Simulation summary

compound	case	method	largest O-Ti-O angle [degrees]
gaseous Ti(iPr)(OMe)3⁻	doublet, anion of: isopropyltrimethoxotitanium	ωB97X-D3(BJ)	122